transition-state theory on r2SCAN+rVV10 run on Si(100)-(2×1):OH,H (one pair per dimer, OH confined to one side of the dimer row), reaction Si-H* + MoCl5 → Si-MoCl4* + HCl, 1.18 nm² surface unit cell, gas-phase pressure of 10 Pa (remark: this method missed its lab check on sticking probabilities; a lower path may exist; a lower, reacted state exists; includes a surface proton's move; with estimated vibrations) finished: log10(ν / s⁻¹) of the reaction out of the adsorbed state at 250 °C = 14.9, log10[k(250 °C)/s⁻¹] for the adsorbed precursor state reacting = 1.2
r2SCAN+rVV10 run on bare Rh(111), reaction Ru(EtCp)2 → C14H17Ru* + H* (by C-H scission; Ru(EtCp)2 = bis(ethylcyclopentadienyl)ruthenium), 0.99 nm² cell (remark: crowded by its periodic images; r2SCAN+rVV10's magnetism here may be an artefact) finished: dTS(C–H) of the bond cleaved in the reaction = 1.54 Å, TS imaginary frequency (lower bound) = 770 1/cm
transition-state theory on r2SCAN+rVV10 run on bare Cu(111), reaction Ru(tmm)(CO)3 → Ru(tmm)(CO)2* + CO* (Ru(tmm)(CO)3 = tricarbonyl(trimethylenemethane)ruthenium) at a full inhibitor layer of 1-hexyne (bound by BuCCH → C6H9* + ½ H2; 6.1 per nm²), 1.48 nm² cell, gas at 10 Pa (remark: not checked against measurements; a surface atom is drawn up, over an unknown barrier; from a constrained structure, not a true saddle; its electronic state is in doubt; the final products' energy is unknown; with estimated vibrations) finished: log10(r_net / s⁻¹) per site at 150 °C, competing reactions neglected = -40.2, log10(r_net / s⁻¹) per site at 250 °C, competing reactions neglected = -32.7, log10(r_net / s⁻¹) per site at 350 °C, competing reactions neglected = -27.6
transition-state theory on HSE06-D3(BJ)//r2SCAN+rVV10 run on amorphous HfO2 with 6.7 OH per nm², reaction Hf(NMe2)4 → HfC8H24N4(H)* (in which the surface's O-H bond parts, with what it took from the surface in brackets; Hf(NMe2)4 = tetrakis(dimethylamido)hafnium) at a full inhibitor layer of butyl(dimethylamino)dimethylsilane (bound by SiMe2(nBu)(NMe2) + H* → SiC6H15* + C2H7N; 2.5 per nm²), less one molecule per cell,, 1.19 nm² cell, gas at 10 Pa (remark: not checked against measurements; one patch of a glass that a learned potential made; with estimated vibrations) finished: log10[k(250 °C)/s⁻¹] for the adsorbed precursor state reacting = 11.9
r2SCAN+rVV10 run on Ru(0001) (clean surface), reaction Rh(acac)3 → Rh(acac)2* + acac* (Rh(acac)3 = tris(acetylacetonato)rhodium), 1.57 nm² periodic slab model (remark: this method missed its lab check on barriers; crowded by its periodic images; from a constrained structure, not a true saddle; the adsorbed molecule has a nearly broken bond) finished: reaction barrier from the adsorbed state = 1.05 eV
transition-state theory on r2SCAN+rVV10 run on TiN(111), with a full layer of NH in the places of the next N, MoOCl4 adsorbed, 0.93 nm² cell (remark: not checked against measurements; crowded by its periodic images; the adsorbed molecule is an ion) finished: Arrhenius desorption activation energy of the intact molecule at 250 °C = 2.78 eV, log10 A (s⁻¹), molecular desorption, 250 °C = 16.7, log10 k_des (k_des in s⁻¹) for desorption of the intact molecule at 150 °C = -16.4, log10 k_des (k_des in s⁻¹) for desorption of the intact molecule at 250 °C = -10.0, log10 k_des (k_des in s⁻¹) for desorption of the intact molecule at 350 °C = -5.7, log10 k_des (k_des in s⁻¹) for desorption of the intact molecule at 450 °C = -2.7
transition-state theory on optB88-vdW//r2SCAN+rVV10 run on a-SiO₂ with an OH site density of 4.1 sites/nm², reaction O-[C4H12NSi]* + Mo(NMe2)4 → O-Mo(NMe2)3* + [C4H12NSi]NMe2 (Mo(NMe2)4 = tetrakis(dimethylamido)molybdenum) at a full inhibitor layer of bis(dimethylamino)dimethylsilane (bound by SiMe2(NMe2)2 + H* → SiC4H12N* + C2H7N; 2.1 per nm²), 1.45 nm² surface unit cell, gas-phase pressure of 10 Pa (remark: not checked against measurements; from a constrained structure, not a true saddle; its electronic state is in doubt; one patch of a glass that a learned potential made; the slab has a lower form; with estimated vibrations) finished: log10(r_net / s⁻¹) per site at 150 °C, competing reactions neglected = -30.1, log10(r_net / s⁻¹) per site at 250 °C, competing reactions neglected = -25.3, log10(r_net / s⁻¹) per site at 350 °C, competing reactions neglected = -22.0
r2SCAN+rVV10 run on W(110) (clean surface), reaction Mo(PhEt)2 → C16H19Mo* + H* (by C-H scission; Mo(PhEt)2 = bis(ethylbenzene)molybdenum) at a full inhibitor layer of aniline (bound by aniline → C6H6N* + ½ H2; 2.7 per nm²), less one molecule per cell,, 1.48 nm² periodic slab model finished: Bader charge of the reacting C atom at the transition state = -0.40 e, Bader charge of the reacting H atom at the transition state = -0.10 e
transition-state theory on HSE06-D3(BJ)//r2SCAN+rVV10 run on amorphous TiO₂ (4.1 OH per nm²) that has undergone O-H* + MoOCl₄ → O-MoOCl₃* + HCl, reaction MoOCl3* + H2 → MoHCl3(OH)*, 1.46 nm² surface unit cell, gas-phase pressure of 10 Pa (remark: not checked against measurements; one patch of a glass that a learned potential made; with estimated vibrations) finished: log10[k(250 °C)/s⁻¹] for the adsorbed precursor state reacting = -6.0
rev-vdW-DF2//r2SCAN+rVV10 run on a-Si₃N₄ with 4.3 NH₂/nm² and 4.3 NH/nm², reaction N-H* + Ni(dmap)2 → N-Ni(dmap)* + Hdmap (Ni(dmap)2 = bis(1-dimethylamino-2-propoxo)nickel), 2.33 nm² periodic slab model (remark: not checked against measurements; its edge-sharing tetrahedra may be unusually reactive; one patch of a glass that a learned potential made; the slab has a lower form) finished: reaction energy from the separated reactants to the separated products = 0.85 eV, overall reaction energy, separated reactants to separated products (annealed surface) = 0.63 eV
r2SCAN+rVV10 run on w-CoO(0001) with a bridging OH density of 5.7 × 10¹⁴ cm⁻² (Co native oxide model), reaction Ru(tmm)(CO)3 → C7H5O3Ru* + H* (by C-H scission, and then H2O leaves to the gas; Ru(tmm)(CO)3 = tricarbonyl(trimethylenemethane)ruthenium) at a full inhibitor layer of (dimethylamino)trimethylsilane (bound by SiMe3(NMe2) + H* → SiC3H9* + C2H7N; 2.8 per nm²), less one molecule per cell,, 1.40 nm² periodic slab model finished: Bader charge of the reacting Co atom at the transition state = 1.24 e, Bader charge of the reacting O atom at the transition state = -1.24 e, Bader charge of the reacting C atom at the transition state = -0.53 e, Bader charge of the reacting H atom at the transition state = 0.48 e
r2SCAN+rVV10 run on uncovered WC(0001) terminated by W, reaction RuCp2 → C10H9Ru* + H* (by C-H scission; RuCp2 = bis(cyclopentadienyl)ruthenium), 0.88 nm² periodic slab model (remark: this method missed its lab check on barriers; the saddle may be that of another motion) finished: ΔE‡ relative to the separated reactants = -1.88 eV